First-principles data

crystal	space group	system	method	remark	result
actinium(III) sulfide (Ac₂S₃)	Pnma	(013) face	HSE06, as a correction to r2SCAN	-	electron affinity by HSE06 3.00 eV; ionisation energy by HSE06 at the most stable face 4.96 eV
KLiO	C2/m	(101) face	HSE06, as a correction to r2SCAN	a learned potential puts a cut that couldn't be used 0.13 J/m² lower	electron affinity by HSE06 -0.20 eV; ionisation energy by HSE06 at the most stable face 3.44 eV
ordered PbZr₀.₅Ti₀.₅O₃	P4mm	(110) face	HSE06, as a correction to r2SCAN	-	electron affinity by HSE06 2.72 eV; ionisation energy by HSE06 6.18 eV
Gd₂MgZrO₆	Ibca	(110) face	HSE06, as a correction to r2SCAN	from the mean of two faces 1.3 eV apart	electron affinity by HSE06 1.22 eV; ionisation energy by HSE06 6.32 eV
LiSrAl2N3	C2/m	(131) surface	HSE06, as a correction to r2SCAN	about 0.5 eV less on a face of like energy	electron affinity by HSE06 -0.06 eV; ionisation energy by HSE06 at the most stable face 4.14 eV
Ba2WO2N2	P21/c	(001) surface	HSE06, with the vacuum from r2SCAN	-	electron affinity by HSE06 -0.20 eV; ionisation energy by HSE06 at the most stable face 3.85 eV
SrGe4O9	P321	(10-10) surface	HSE06, as a correction to r2SCAN	a learned potential puts a cut that couldn't be used 0.25 J/m² lower	electron affinity by HSE06 3.95 eV; ionisation energy by HSE06 9.17 eV